Calculated properties

* O₃(ads) on Cl-precovered Ru(0001) with an Cl areal density of 5.9 × 10^14 cm⁻², 1.02 nm² cell: rev-vdW-DF2 (remark: this method missed its lab check on clean surfaces; an adsorbed state may be short-lived; it may split as it lands) chemisorption or physisorption energy (negative if bound) -2.84 eV
* Co(CH₂CHCH₂)(CO)₃ adsorbed on the Co/Si-terminated (100) surface of CoSi precovered with Co at 20.5 nm⁻², 1.56 nm² cell: optB88-vdW//rev-vdW-DF2 (remark: the same calculation in rev-vdW-DF2 missed its lab check on clean surfaces; an adsorbed state may be short-lived; it may split as it lands) chemisorption or physisorption energy (negative if bound) -3.88 eV
* EtSH adsorbed on β-Si3N4(0001) with 6.0 Si-H and 6.0 NH per nm², coverage 0.67 per nm², intact: rev-vdW-DF2//r2SCAN+rVV10 (remark: not checked against measurements) E_slab+ads − E_slab − E_ads,free -0.42 eV
* atom of chlorine bound to the aluminum-terminated (110) face of Al₃Ta already covered with 8.6 carbon atoms per square nanometer, 1.4 nm² cell: RPBE//rev-vdW-DF2 (remark: the same calculation in rev-vdW-DF2 missed its lab check on clean surfaces; the surface itself rearranges; the layer rearranges into a lower form than its reference; the layer has a lower arrangement that the search missed; may include a further rebuilding of the surface) chemisorption or physisorption energy (negative if bound) -4.36 eV
* Al(iPr-amd)I2 adsorbed on Al/Cu-terminated θ-CuAl2(101), iPr-amd: N,N'-diisopropylacetamidinate: optB88-vdW//rev-vdW-DF2 (remark: the same calculation in rev-vdW-DF2 missed its lab check; some starts fell apart, so it may be short-lived) chemisorption or physisorption energy (negative if bound) -1.46 eV, formation energy with Al(s), CH₄(g), NH₃(g), HI(g) and H₂(g) as reference species 1.44 eV
* SiH₃N(CH₃)₂ surface species on the silicon termination of C54-TiSi₂(111) with N(CH₃)₂ preadsorbed at an areal density of 3.7 nm⁻², 1.36 nm² cell: rev-vdW-DF2 (remark: this method missed its lab check on clean surfaces; an adsorbed state may be short-lived; it may split as it lands) chemisorption or physisorption energy (negative if bound) -0.40 eV
* AlEt3 adsorbed on Si(100)-(2×1), with one NH2 and one H on each dimer, and every NH2 on the same side of the row, coverage 0.85 per nm², intact: ωB97M-V//r2SCAN+rVV10 (remark: not checked against measurements; counts from the monomer, though the vapour can be largely dimers) E_slab+ads − E_slab − E_ads,free -1.56 eV
* acetic acid adsorbed on fluorinated hexagonal La2O3(0001), with 15.0 F per nm², coverage 0.83 per nm², intact: rev-vdW-DF2//r2SCAN+rVV10 (remark: not checked against measurements; one of several forms of this termination; the surface is metastable, as it has a lower form) E_slab+ads − E_slab − E_ads,free -1.01 eV